We ran r²SCAN on α-sodium tetraborate and found that its cohesive energy E$_{coh}$ is 6.10 eV/atom.
We ran r2SCAN+rVV10 on tetragonal cerium dicarbide and found that its cohesive energy E$_{coh}$ is 6.89 eV/atom.
We ran RPA on B2 ScCu in Pm-3m (on the r2SCAN structure) and found that its cohesive energy E$_{coh}$ is 3.86 eV/atom.
When karrooite (MgTi2O5) in Cmcm is calculated with r²SCAN, the cohesive energy E$_{coh}$ is 6.44 eV/atom.
We ran r²SCAN on YAB (YAl3(BO3)4) in R32 and found that its cohesive energy E$_{coh}$ is 6.75 eV/atom.
We ran r²SCAN on orthoferrite YFeO$_3$ and found that its cohesive energy E$_{coh}$ is 6.26 eV/atom.
We ran r²SCAN on YIG garnet and found that its cohesive energy E$_{coh}$ is 6.02 eV/atom.
We ran r²SCAN on alpha-calcium tetraborate and found that its cohesive energy E$_{coh}$ is 6.66 eV/atom.
When AsSeI in P2$_1$/c is calculated with r²SCAN, the cohesive energy E$_{coh}$ is 2.40 eV/atom.
When zabuyelite (lithium carbonate) in C2/c is calculated with r2SCAN+rVV10, the cohesive energy E$_{coh}$ is 5.30 eV/atom.
We ran diffusion Monte Carlo on rhenium trichloride (ReCl$_3$) in R$\bar{3}$m (cell and ions relaxed in r2SCAN+rVV10) and found that its cohesive energy E$_{coh}$ is 3.42 eV/atom. As measured, it has a cohesive energy of 3.65 eV per atom (heats of formation).
When B2 HfCo in Pm-3m is calculated with r²SCAN, the cohesive energy E$_{coh}$ is 5.99 eV/atom.
We ran r2SCAN+rVV10 on CsTa3O6(SeO3)2 in P-3m1 and found that its cohesive energy E$_{coh}$ is 5.99 eV/atom.
We ran r2SCAN+rVV10 on rock-salt barium sulfide and found that its cohesive energy E$_{coh}$ is 5.10 eV/atom. In the lab, it shows a cohesive energy of 918 kJ/mol (heats of formation).
When chromium monoboride (CrB) in Cmcm is calculated with r²SCAN, the cohesive energy E$_{coh}$ is 5.26 eV/atom.
We ran RPA on rock-salt europium monoxide (with r2SCAN cell and atomic positions) and found that its cohesive energy E$_{coh}$ is 5.25 eV/atom.